DFT results

* tetragonal ordered Sc0.5In0.25Al0.25N (P4mm, No. 99): evGW0@r2SCAN calculated lowest direct bandgap 1.754 eV
* hexagonal Hf2 N2 Se1 (P6_3/mmc, No. 194), (0001)-plane biaxial strain: +0.75%: DFT (PBEsol) E(ε) − E(0) 1.806 meV atom⁻¹, direction-averaged in-plane stress σ_ip (positive for tension) 2.601 GPa